Simulation summary

Crystal; System; Method; Remark; Result
the aqueous equilibrium [Ge(OH)4] + C4H6O6 ⇌ [Ge(C4H4O6)(OH)2(H2O)] + H2O; ligand, in any protonation state: L-tartrate; ωB97M-V/SMD//B3LYP-D4 with no outer waters; not checked against measurements, and ωB97M-V/SMD's mean absolute error on binding constants is 8.1 log units; "log10 of the equilibrium constant at 25 °C -0.2; standard Gibbs energy of reaction at 25 °C 0.9 kJ/mol"
the aqueous equilibrium [VO2(OH)2]⁻ + Cl⁻ + H⁺ ⇌ [VO2Cl(OH)]⁻ + H2O; -; ωB97M-V/C-PCM//B3LYP-D4 with no outer waters and a literature proton hydration energy; not checked against measurements, and ωB97M-V/SMD's mean absolute error on binding constants is 8.1 log units; log10 of the equilibrium constant at 25 °C 3.9
solution-phase equilibrium H2O2 + [Hf(OH)2(H2O)6]²⁺ ⇌ [Hf(HO2)(OH)(H2O)5]²⁺ + 2 H2O (solvent: water); ligand, in any protonation state: peroxide; PBE0-D3(BJ)/SMD//B3LYP-D4 with 12 explicit outer waters; not checked against measurements, and ωB97M-V/SMD's mean absolute error on binding constants is 1.8 log units; log10 of the equilibrium constant at 25 °C 6.0
aqueous conversion of [Ti(OH)4(H2O)2] and C2H6O2 into [Ti(C2H5O2)(OH)3] with elimination of 3 H2O; ligand, in any protonation state: ethylene glycol; DLPNO-CCSD(T)/CBS//B3LYP-D4 plus ωB97M-V/SMD solvation with no outer waters; not checked against measurements, and ωB97M-V/SMD's mean absolute error on binding constants is 8.1 log units; log10 of the equilibrium constant at 25 °C 6.1